Calculated properties

Within r2SCAN+rVV10, trigonal Sn<sub>4</sub>Si<sub>4</sub>C<sub>5</sub>Ge<sub>3</sub> (space group P3m1) (+2.25% (10-10) biaxial strain) is found to have a density of states within about 0.4 eV of the Fermi level of 0.132 states/eV per atom.
orthorhombic Co<sub>2</sub>SSe (space group C222) (in the unit cell of Fe<sub>2</sub>SSe) was studied in PBE, where its density of states within about 0.4 eV of the Fermi level equals 1.029 states/eV per atom and its largest spin moment on one atom equals 1.516 μB.
Within PW91, Zr3Al3C5 (space group P63/mmc) is found to have a density of states within about 0.4 eV of the Fermi level of 0.095 states/eV per atom.
Within LDA, orthorhombic Zn<sub>6</sub>B<sub>2</sub>C<sub>3</sub>O<sub>3</sub> (space group Pmm2) is found to have a density of states within about 0.4 eV of the Fermi level of 0.173 states/eV per atom.
Within PBE, trigonal TiTaNb<sub>4</sub>N<sub>6</sub> (space group P3m1) is found to have a density of states within about 0.4 eV of the Fermi level of 0.289 states/eV per atom.
hexagonal Y<sub>3</sub>Ni<sub>13</sub>B<sub>2</sub> (space group P6/mmm) (pressurized to 3 GPa) was studied in PBEsol, where its density of states within about 0.4 eV of the Fermi level equals 0.760 states/eV per atom, its spin polarisation near the Fermi level equals -10.78 % and its largest spin moment on one atom equals 0.183 μB.
Within PBEsol, trigonal CoCu<sub>5</sub>Sn<sub>6</sub> (space group P-3m1) is found to have a density of states within about 0.4 eV of the Fermi level of 0.459 states/eV per atom.
Within PBEsol, hexagonal Laves phase ScFe<sub>2</sub> (+2% (0001) biaxial strain) is found to have a density of states within about 0.4 eV of the Fermi level of 0.948 states/eV per atom, a spin polarisation near the Fermi level of 5.65 %, a largest spin moment on one atom of 1.612 μB, an energy relative to the unstrained cell of 8.743 meV/atom and a mean in-plane stress, positive in tension of 5.270 GPa.
monoclinic Hf<sub>3</sub>C<sub>2</sub>N (space group C2/m) (+2.25% (010) biaxial strain) was studied in vdW-DF-C09, where its density of states within about 0.4 eV of the Fermi level equals 0.203 states/eV per atom.
orthorhombic V<sub>12</sub>AlSn<sub>3</sub> (space group Pmmm) (ε<sub>biax</sub> = +2.25% in the (100) plane, all other strains zero) was studied in PBE (remark: doubtful), where its density of states within about 0.4 eV of the Fermi level equals 1.304 states/eV per atom.
Within SCAN, orthorhombic TiTaO<sub>4</sub> (space group Pmn2<sub>1</sub>) (in the unit cell of TiVO<sub>4</sub>) (remark: doubtful) is found to have a density of states within about 0.4 eV of the Fermi level of 0.345 states/eV per atom and a spin polarisation near the Fermi level of 39.58 %.
orthorhombic Nb<sub>3</sub>MoSe<sub>8</sub> (space group Pmm2) (+3% (010) biaxial strain) was studied in r²SCAN (remark: doubtful: the k-mesh, or the interpolation on it, may be too coarse), where its density of states within about 0.4 eV of the Fermi level equals 0.601 states/eV per atom.
orthorhombic InAu<sub>3</sub>O<sub>2</sub> (space group Pmma) (under uniaxial strain of +2.25% in the [001] direction, other dimensions fixed) was studied in SCAN, where its density of states within about 0.4 eV of the Fermi level equals 0.166 states/eV per atom.
Within r2SCAN+rVV10, CdI2-type iron(II) iodide (+1% uniaxial deformation along [11-20]) is found to have a density of states within about 0.4 eV of the Fermi level of 0.759 states/eV per atom, a largest spin moment on one atom of 3.508 μB, an energy relative to the unstrained cell of 0.519 meV/atom and a uniaxial stress, positive in tension of 0.545 GPa. In experiments on unstrained FeI2 (CdI2 type, P-3m1), the ordered moment is 3.7 μB (for Fe).
Within rSCAN, orthorhombic VTaGe<sub>4</sub> (space group Pmc2<sub>1</sub>) (+2% uniaxial deformation along [001]) is found to have a density of states within about 0.4 eV of the Fermi level of 0.534 states/eV per atom.
Within r²SCAN, spinel CoNi<sub>2</sub>S<sub>4</sub> (pressurized to 8 GPa) is found to have a density of states within about 0.4 eV of the Fermi level of 0.425 states/eV per atom.